{"formula": "Cl on O's site in amorphous InGaZnO4 (cooled at 270 K/ps)", "case": "at an O site originally bonded to Ga at 1.87 Å, Zn at 2.03 Å, Zn at 2.05 Å, In at 2.26 Å", "xc": "DD-PBE0", "remark": "a learned potential made the glass; not checked against measurements; one site in one model; includes a lasting rearrangement of the glass", "Fermi level, counted upwards from the conduction band minimum, at which the ion takes two electrons and parts into a neutral O vacancy and a distant ion (charge +1) [eV]": 0.37}